DFT results

wurtzite zinc oxide (#186), Zn-site Cr, charge +2, spin 1, about C3v symmetry, nucleus: Zn with 4 O at 1.93 to 2.13 Å, 3.27 Å from the atom with the most spin, mean of 3 alike / r2SCAN on HSE06 geometries (remark: the isotropic part lacks core polarization) / isotropic part of the zinc-67 hyperfine coupling: 2.77 MHz / axial component (A∥ − A_iso)/2 of the ⁶⁷Zn hyperfine tensor: 0.28 MHz
monoclinic InGaZnO₄ (IGZO) (#10), pair made of In-site Sn and a Zn-on-Ga antisite defect, Ga and Zn ordered in rows, charge +1, spin 1/2, on the In site with 6 O at a mean 2.19 Å, about Cs symmetry, nucleus: Zn with 5 O at 1.96 to 2.19 Å, 2.07 Å from the atom with the most spin, mean of 2 alike / PBEsol on HSE06 geometries (remark: not a gapped ground state in this method; the isotropic part lacks core polarization) / isotropic part of the zinc-67 hyperfine coupling: -12.5 MHz / axial component (A∥ − A_iso)/2 of the ⁶⁷Zn hyperfine tensor: -1.72 MHz